Task: estimate the DFT-r2SCAN result for a-Zr0.6Ca0.4O1.6/GaN (remark: a learned potential made the glass).
Answer: volumetric mass density of the gate dielectric 4.273 g/cc and optical permittivity of the dielectric 3.805

Q: What does DFT-r2SCAN give for NbTi on amorphous HfSiO4 (remark: a learned potential made the glass)?
A: The metal work function after separation from the dielectric is 3.529 eV and the unrelaxed interfacial separation energy per unit area is 3.165 J/m².

Q: What does DFT-r2SCAN give for V3Sb on InP(110)?
A: The interfacial energy is 0.53 J/m².

Task: estimate the r²SCAN+rVV10 with HSE06 band edges result for W(110) on SrF2(111) (fluorite structure).
Answer: Schottky barrier height for electrons 3.06 eV

Task: estimate the HSE06 + SOC result for the junction between In0.1875Ga0.8125As0.375Sb0.625 and InAs, coherently strained to (001)-oriented GaSb.
Answer: conduction band step from the first layer to the second layer -0.470 eV, valence band step from the second layer to the first layer 0.460 eV, theoretical energy gap of the first layer 0.272 eV and theoretical energy gap of the second layer 0.263 eV

Q: What does r²SCAN+rVV10 with HSE06 band edges give for CdTe(110) with a ZrSi2(010) overlayer (remark: this method failed a lab check: a barrier's change between two metals on one substrate)?
A: The Schottky barrier height for electrons is 0.20 eV and the Schottky barrier height for holes is 1.09 eV.

Q: What does r²SCAN+rVV10 with HSE06 band edges give for C2/m Lu2Si2O7(110) on Fm-3m MgSe(100)?
A: The valence band step from the substrate to the film is -3.05 eV and the conduction band step from the substrate to the film is 1.14 eV.

Q: What does r²SCAN+rVV10 give for I4/mcm TiSb2(110) on R-3c InF3(11-20)?
A: The minimum distance across the interface d_min is 1.95 Å and the dipole potential step across the interface is -1.10 eV.

Q: What does DFT-r2SCAN give for amorphous SiO2/predominantly crystalline HfO2 with an oxide layer of 50% lutetium and 50% scandium (remark: a learned potential made the glass)?
A: The threshold voltage shift ΔVth is -0.151 V, the added thickness is 2.299 Å and the formation energy per cation from the crystalline oxide is 0.236 eV.

Task: estimate the DFT-r2SCAN result for LaPt5 on ZnO(000-1).
Answer: interfacial energy 0.53 J/m²

Task: estimate the r²SCAN+rVV10 result for Im-3m Mo(110) on Ama2 Sr2GeSe4(100).
Answer: minimum distance across the interface d_min 2.48 Å and dipole potential step across the interface 1.72 eV

Q: What does DFT-HSE06 give for the Be-on-Ga substitutional defect at the interface of InAs on (001)-oriented GaSb (1.33 x 10^14 cm^-2)?
A: The ΔE_seg (GaSb bulk → interface) is -0.04 eV.

Q: What does dielectric-dependent PBE0 give for amorphous Hf0.8Ti0.2O2 on GaN (remark: a learned potential made the glass)?
A: The theoretical energy gap of the insulator is 5.593 eV.

Q: What does DFT-r2SCAN give for crystalline NbTiC2 in contact with a-HfO2 (remark: a learned potential made the glass)?
A: The metal work function after separation from the dielectric is 3.566 eV and the unrelaxed interfacial separation energy per unit area is 1.775 J/m².

Task: estimate the r²SCAN with hybrid band edges result for a-Dy2Zn2O5/GaN (remark: a learned potential made the glass; this method failed a lab check: barrier for electrons; 4f levels left out).
Answer: conduction band step from the semiconductor to the insulator 0.205 eV

Q: What does DFT-r2SCAN give for P in place of Si at the interface of SiO2 on Si(001), model with a dimer (1.69×10¹⁴ per cm²) (remark: an idealized interface; this method failed its lab check)?
A: The energy change on moving the impurity from bulk silicon to the interface is -0.27 eV.

Task: estimate the HSE06 with r²SCAN's spin-orbit shift result for 1L-CdPSe3/1L-GeSe.
Answer: theoretical energy gap of the bottom layer 1.819 eV and theoretical energy gap of the top layer 2.368 eV

Q: What does r²SCAN+rVV10 give for MnTe(11-20) on CaCN2(11-20)?
A: The ideal work of separation (W_sep) is 0.52 J/m², the minimum distance across the interface d_min is 2.11 Å and the dipole potential step across the interface is 1.98 eV.

Task: estimate the r²SCAN+rVV10 with HSE06 band edges result for a CeO2(110)/cubic LaAlO3(110) junction.
Answer: valence band step from the substrate to the film -0.44 eV and conduction band step from the substrate to the film -1.83 eV

Q: What does r²SCAN+rVV10 with HSE06 band edges give for P-3m1 La2O3(0001) on R3c Ag3AsS3(11-20)?
A: The valence band step from the substrate to the film is -1.29 eV and the conduction band step from the substrate to the film is 2.21 eV.

Q: What does r²SCAN+rVV10 give for TiN(100) on TaO2(100)?
A: The minimum distance across the interface d_min is 1.92 Å and the contact potential difference Φ(film) − Φ(substrate) is -1.50 eV.

Task: estimate the r²SCAN+rVV10 result for Cmcm YGe(001) on F-43m BP(110) (remark: this method failed a lab check: work of separation).
Answer: ideal work of separation (W_sep) 1.61 J/m²

Q: What does DFT-r2SCAN give for crystalline Ta3MoN4 on amorphous HfO2 (remark: a learned potential made the glass; this method failed its lab check)?
A: The effective workfunction Φ_eff is 4.518 eV.

Q: What does r²SCAN+rVV10 give for P63/mmc MnSb(10-10) on I4mm Pb2ZrTiO6(100) [perovskite (110)] (remark: this method failed a lab check: work of separation)?
A: The ideal work of separation (W_sep) is 0.71 J/m².